First-principles data

According to r2SCAN on HSE06 geometries, the vacancy-H pair (v_Si–H_i) in diamond cubic Si (#227) (charge 0, spin 1/2, about Cs symmetry, nucleus: Si with 4 Si at 2.35 to 2.36 Å, 5.89 Å from the atom with the most spin) has a ∫(ρ↑ − ρ↓) dV over the atom's Voronoi cell of 0.016 electrons.
At the r2SCAN on HSE06 geometries level, an interstitial C atom (C_i) in monoclinic HfO2 (#14) (charge -1, spin 1/2, about C1 symmetry, nucleus: Hf with 7 O at 2.04 to 2.28 Å and 1 C at 2.51 Å, 2.51 Å from the atom with the most spin) (remark: this charge is never the stable one) shows a ∫(ρ↑ − ρ↓) dV over the atom's Voronoi cell of 0.072 electrons.
According to PBEsol on HSE06 geometries, C on Si's site next to interstitial H in 4H-SiC (P63mc) (4H polytype, charge 0, spin 1/2, on the hexagonal site of Si, about Cs symmetry, nucleus: Si with 4 C at 1.88 to 2.00 Å, 3.19 Å from the atom with the most spin) has a ∫(ρ↑ − ρ↓) dV over the atom's Voronoi cell of 0.037 electrons.
At the DD-PBE0 on HSE06 geometries level, the C-Cu pair (C_O–Cu_i) in quartz (SiO2) (#154) (charge +1, spin 1, about C1 symmetry, nucleus: Si with 3 O at 1.60 to 1.68 Å and 1 C at 1.79 Å, 1.79 Å from the atom with the most spin) (remark: the ground state is unsure) shows a ∫(ρ↑ − ρ↓) dV over the atom's Voronoi cell of 0.028 electrons.